Pnma CaTiO3(010) on F-43m GaP(100), fit 2 / r²SCAN+rVV10 with HSE06 band edges / valence band lineup (CaTiO3 measured from GaP): -2.67 eV / conduction band lineup (CaTiO3 measured from GaP): -0.956 eV
Pnnm RuSb2(110) on Pm-3m SrTiO3(110) / r²SCAN+rVV10 with HSE06 band edges / valence band lineup (RuSb2 measured from SrTiO3): 2.61 eV / conduction band lineup (RuSb2 measured from SrTiO3): -0.200 eV
trigonal HfS2(0001)/orthorhombic Zn2SnO4(101) [spinel (111)] stack / r²SCAN+rVV10 with HSE06 band edges / valence band lineup (HfS2 measured from Zn2SnO4): -0.302 eV / conduction band lineup (HfS2 measured from Zn2SnO4): -1.27 eV
cubic LiH(100)/rhombohedral InGaZnO4(11-20) stack / r²SCAN+rVV10 with HSE06 band edges / valence band lineup (LiH measured from InGaZnO4): 1.32 eV / conduction band lineup (LiH measured from InGaZnO4): 2.29 eV
HfO2(011) (Pbca)/cubic ZrO2(110) stack / r²SCAN+rVV10 with HSE06 band edges / valence band lineup (HfO2 measured from ZrO2): -0.390 eV / conduction band lineup (HfO2 measured from ZrO2): 0.625 eV
monoclinic HgCdO2(11-1)/triclinic Ca2V2O7(001) stack / r²SCAN+rVV10 with HSE06 band edges / valence band lineup (HgCdO2 measured from Ca2V2O7): 0.989 eV / conduction band lineup (HgCdO2 measured from Ca2V2O7): -1.67 eV
cubic ZnRh2O4(100)/rhombohedral CuGaO2(01-12) stack / r²SCAN+rVV10 with HSE06 band edges / valence band lineup (ZnRh2O4 measured from CuGaO2): -0.153 eV / conduction band lineup (ZnRh2O4 measured from CuGaO2): 0.341 eV
cubic PbS(111)/rhombohedral Al2O3(0001) stack / r²SCAN+rVV10 with HSE06 band edges / valence band lineup (PbS measured from Al2O3): 3.93 eV / conduction band lineup (PbS measured from Al2O3): -3.83 eV
trigonal MgBr2(0001)/cubic Rb2Se(111) stack / r²SCAN+rVV10 with HSE06 band edges / valence band lineup (MgBr2 measured from Rb2Se): -4.25 eV / conduction band lineup (MgBr2 measured from Rb2Se): -1.42 eV
tetragonal FeGa3(111)/cubic K2S(111) stack / r²SCAN+rVV10 with HSE06 band edges / valence band lineup (FeGa3 measured from K2S): 1.37 eV / conduction band lineup (FeGa3 measured from K2S): -1.06 eV
hexagonal GaS(0001)/orthorhombic LiC(112) stack, coincidence cell 4 / r²SCAN+rVV10 with HSE06 band edges / valence band lineup (GaS measured from LiC): 0.641 eV / conduction band lineup (GaS measured from LiC): -1.72 eV
P63/mmc WS2(0001) on Pnma CaSc2O4(100) / r²SCAN+rVV10 with HSE06 band edges / valence band lineup (WS2 measured from CaSc2O4): 0.352 eV / conduction band lineup (WS2 measured from CaSc2O4): -3.34 eV
Fm-3m BaO(100) on P31c Si3N4(10-10) / r²SCAN+rVV10 with HSE06 band edges / valence band lineup (BaO measured from Si3N4): 1.46 eV / conduction band lineup (BaO measured from Si3N4): -1.45 eV
cubic NaI(110)/orthorhombic CsS(011) stack / r²SCAN+rVV10 with HSE06 band edges / valence band lineup (NaI measured from CsS): -1.79 eV / conduction band lineup (NaI measured from CsS): -0.0227 eV
Cmc21 Si2N2O(010) on R-3 CaPtF6(01-12) / r²SCAN+rVV10 with HSE06 band edges / valence band lineup (Si2N2O measured from CaPtF6): 0.452 eV / conduction band lineup (Si2N2O measured from CaPtF6): 2.46 eV
rhombohedral Al2O3(0001)/rhombohedral RbNdS2(10-14) stack, coincidence cell 2 / r²SCAN+rVV10 with HSE06 band edges (remark: 4f levels left out) / valence band lineup (Al2O3 measured from RbNdS2): -2.44 eV / conduction band lineup (Al2O3 measured from RbNdS2): 2.68 eV